A neutral La vacancy in La2Pt4Al3Si [P-4m2] (30-atom cell, from the pure elements) was studied in PET-OMAD-S (machine-learned potential), where its formation energy equals 3.81 eV. Within GW (G₀W₀@r2SCAN), FePS [P21/c, monoclinic] is found to have a calculated maximum bandgap in the neighbourhood of the Fermi energy of 0.928 eV and a calculated ε(lowest unoccupied) − ε(highest occupied) of 0.928 eV. In the lab, it shows a band gap of 0.25 eV (arsenopyrite type, ceramic, thermal gap, from resistivity above 500 K, resistivity vs temperature).